{"formula": "the reaction ZrHCp2Cl* + H* → ZrCp2Cl* + H2* on Al-terminated D023-ZrAl3(110)", "xc": "rev-vdW-DF2", "r(Zr···H) of the scissile bond in the transition structure [Å]": 2.31, "length of the forming H-H bond at the TS [Å]": 0.94, "magnitude of the imaginary vibrational wavenumber at the saddle point, slab kept rigid [1/cm]": 526, "net charge on the adsorbate at the saddle point (Bader partitioning) [e]": -0.59, "zero-point energy contribution to the forward activation barrier [eV]": -0.08}